Simulation summary

According to r2SCAN meta-GGA, ScNiAs (space group No. 216) (-0.5% biaxial strain in the (001) plane) has a density of 6.120 g/cm³, a mean nearest-neighbour distance of 2.506 Å, a shortest As–neighbor distance in the first coordination shell of 2.506 Å, a first-shell As bond distance (max.) of 2.506 Å and a lattice strain Δd/d_0 of the (001) planes of 0.368 %.
At the r2SCAN meta-GGA level, Hg3ZnSe3Te (space group No. 6) shows a density of 7.335 g/cm³, a mean nearest-neighbour distance of 2.589 Å, an a-axis lattice constant of 7.129 Å, a b lattice parameter of 4.358 Å, a lattice parameter c of 7.517 Å and a β (conventional cell) of 90.34 °.
At the r2SCAN meta-GGA level, Ti4AuAg (space group Cmmm) shows a density of 8.085 g/cm³, a mean nearest-neighbour distance of 2.822 Å, an a-axis lattice constant of 4.202 Å, a b lattice parameter of 11.55 Å, a lattice parameter c of 4.201 Å and a ⟨d⟩ from the Au site to its 12 NNs of 2.905 Å.
According to r2SCAN meta-GGA, Zr5VAu2 (space group P-4m2) (remark: not the ground state) has a density of 9.320 g/cm³, a mean nearest-neighbour distance of 2.779 Å, an a-axis lattice constant of 5.411 Å, a lattice parameter c of 5.482 Å, an avg. distance from V to its 14 NNs of 3.147 Å and an avg. distance from Zr to its 14 NNs of 3.161 Å.
According to r2SCAN meta-GGA, ordered Zr0.5Hf0.5N (space group No. 166) has a density of 10.44 g/cm³, a mean nearest-neighbour distance of 2.262 Å, an a-axis lattice constant of 3.215 Å, a lattice parameter c of 15.87 Å and a ⟨d⟩ from the Zr site to its 6 NNs of 2.315 Å.
According to DFT (PBEsol), CaMg3H4P4 (space group No. 3) has a density of 1.947 g/cm³, a mean nearest-neighbour distance of 1.815 Å, an a-axis lattice constant of 6.413 Å, a lattice parameter c of 6.872 Å, a β (conventional cell) of 95.62 ° and a mean first-shell distance at the P site of 1.451 Å.
At the HSE06 hybrid DFT level, YCd2SbO6 (space group No. 146) shows a density of 6.731 g/cm³, a mean nearest-neighbour distance of 2.057 Å, an a-axis lattice constant of 5.583 Å, a lattice parameter c of 14.57 Å and a ⟨d⟩ from the Sb site to its 6 NNs of 1.991 Å.
According to r2SCAN meta-GGA, LaVO4 (space group Pban) has a density of 5.258 g/cm³, a mean nearest-neighbour distance of 1.862 Å, an a-axis lattice constant of 5.781 Å, a b lattice parameter of 5.782 Å, a lattice parameter c of 4.797 Å and a ⟨d⟩ from the V site to its 6 NNs of 2.143 Å.
At the r2SCAN meta-GGA level, SrMgZn4 (space group P6/mmm) shows a density of 5.033 g/cm³, a mean nearest-neighbour distance of 2.741 Å, an a-axis lattice constant of 4.384 Å, a lattice parameter c of 7.402 Å and a ⟨d⟩ from the Zn site to its 10 NNs of 2.929 Å.
At the r2SCAN meta-GGA level, gamma′-trinickel aluminide (space group No. 221) (+0.8% biaxial strain in the (001) plane) shows a density of 7.644 g/cm³, a mean nearest-neighbour distance of 2.491 Å, a shortest Ni–neighbor distance in the first coordination shell of 2.491 Å, a first-shell Ni bond distance (max.) of 2.513 Å and a lattice strain Δd/d_0 of the (001) planes of -0.977 %. In the lab, unstrained Ni3Al (Pm-3m) shows a density of 7.5 g/cm³.
According to r2SCAN meta-GGA, Pt6Zn2N (space group No. 123) has a density of 16.72 g/cm³, a mean nearest-neighbour distance of 2.349 Å, an a-axis lattice constant of 4.058 Å, a lattice parameter c of 7.930 Å and a mean first-shell distance at the Pt site of 2.633 Å.
According to HSE06 hybrid DFT, gallium niobate (GaNbO4) (space group No. 216) has a density of 2.530 g/cm³, a mean nearest-neighbour distance of 1.819 Å, an a-axis lattice constant of 8.411 Å and a ⟨d⟩ from the Ga site to its 4 NNs of 1.819 Å.